Crystal  System  Method  Result
wurtzite AlN with O replacing N at the 180° domain wall on (10-10)  zigzag IDB*, +2% biaxial strain perpendicular to c, q = +1, 93 Å² of wall per defect  r²SCAN+rVV10  shortest oxygen bond at the most stable domain-wall position 1.95 Å; Bader partial charge of the oxygen atom at its most favorable site at the domain wall -1.79 e; shortest bond distance around O in the more stable domain 1.96 Å; Bader charge of O in its preferred domain -1.80 e
B in place of Al paired with O in place of N at the 180° domain wall on (10-10) in wurtzite AlN  the zigzag inversion boundary IDB*, charge +1, defect at (0.333, 0.667, 0) and (-0.333, 0.333, 0) of the non-polar parent's cell, one defect per 93 Å² of wall  r²SCAN+rVV10  shortest bond distance around O in the more stable domain 1.84 Å; Bader charge of O in its preferred domain -1.75 e